{"compound": "10H-zinc monosulfide", "space_group": "P6₃mc", "system": "neutral V_S defect, 2b position, (x, y, z) = (1/3, 2/3, 0.18), S-rich chemical potential", "method": "r2SCAN", "formation enthalpy [eV]": 4.01}
{"compound": "(100)-oriented C1 In2 La6 O1 surface", "space_group": "Fm3̄m", "system": "top layer La₂In₂, then La₄CO and, on the other side, top layer La₄CO, then La₂In₂", "method": "r2SCAN", "mean E_surf [J m-2]": 0.88, "half the trace of the mean surface stress tensor (tensile positive) [N/m]": 1.1}
{"compound": "(001)-oriented Bi1 O3 Y3 surface", "space_group": "C2/m", "system": "top layer Y, then O, from the bulk band edges", "method": "HSE06", "ionization potential (IP) [eV]": 2.15}
{"compound": "(010)-oriented Co1 Nb1 O4 surface", "space_group": "C2/m", "system": "top layer Co1 Nb1 O4, then Co1 Nb1 O4", "method": "r2SCAN+U", "outward relaxation of surface Co atoms relative to the slab center [Å]": -0.05, "outward relaxation of surface Nb atoms relative to the slab center [Å]": -0.10}
{"compound": "(110)-oriented H5 K3 Zn1 surface", "space_group": "I4/mcm", "system": "top layer K, then 2 H, from the bulk band edges", "method": "r2SCAN", "ionization potential (IP) [eV]": 3.75}
{"compound": "(101̄0)-oriented Ba1 Ca2 Te3 surface", "space_group": "P3̄m1", "system": "top layer Ca (out of CaTe), then Te (out of CaTe) and BaTe", "method": "r2SCAN+rVV10", "mean of the two principal surface stresses (tension positive) [N/m]": -0.3}
{"compound": "(111)-oriented Ni2 Sn1 Zr1 surface", "space_group": "Fm3̄m", "system": "top layer half a layer of Sn, then Ni", "method": "r2SCAN", "outward relaxation of surface Sn atoms relative to the slab center [Å]": -0.14}
{"compound": "(110)-oriented Cu3 O4 Y1 surface", "space_group": "Pm3̄n", "system": "top layer Cu, then YO₂", "method": "r2SCAN", "electron work function [eV]": 5.15}